rhombohedral CdAl4 [R-3m, no. 166], neutral cadmium monovacancy (V_Cd), 35-atom cell | DFT (PBEsol) | electronic density of states near the Fermi level (within about 0.4 eV): 0.379 states/eV per atom
Rb2KScH6 [Fm-3m], (110) surface, 13.0 Å film | DFT (PBEsol) | electron affinity: 2.05 eV
beta-indium monoselenide [P63/mmc, no. 194], two-dimensional (2D) nanosheet, 1 layer | r2SCAN+D3(BJ) | energy of cleavage: 0.25 J/m²
ScGa2AlO6 [R3], neutral Al-on-Sc antisite, 40-atom cell | vdW-DF-cx | theoretical maximum gap around the Fermi energy: 3.521 eV | theoretical energy separation between the highest filled and lowest empty states: 3.521 eV
RuCo5 [C2/m], (100) surface, 6.1 Å film | DFT (PBEsol) | E_vac − EF: 5.16 eV
cubic Sr6SnPbO2 [Fm-3m, no. 225] | MACE-MPA-0 (machine-learned potential) | vt (polycrystal): 2.564 km/s | ΘD (elastic): 278.3 K
Pd [Fm-3m], (001) surface, 5.8 Å film | LDA+SOC | electronic density of states near the Fermi level (within about 0.2 eV): 2.145 states/eV per atom
AlInO3 [P63/mmc], (10-10) surface, 11.3 Å film | HSE06@PBE | electron affinity: 3.89 eV
VMnSi4 [C2/m] | DFT-LDA (remark: doubtful: it includes the strain energy of another functional's geometry) | E_form: -0.44 eV per atom
rhombohedral MgBi2TiO6 [R3, no. 146], neutral titanium-on-bismuth antisite defect (Ti_Bi) (site 2 of 2), 30-atom cell | revPBE | cell spin magnetic moment: 1 μB | maximum atom-resolved spin moment: 0.367 μB
cubic CsSbO3 [Pm-3m, no. 221], tungsten atom occupying an antimony lattice site (W_Sb), 1 in 8 | r2SCAN meta-GGA | theoretical energy separation between the highest filled and lowest empty states: 0.000 eV
rhombohedral TiNbRu4Al2 [R-3m, no. 166], (10-10) facet, 3.7 Å film | PET-MAD-S 1.6 (machine-learned potential) | surface formation energy: 3.05 J/m²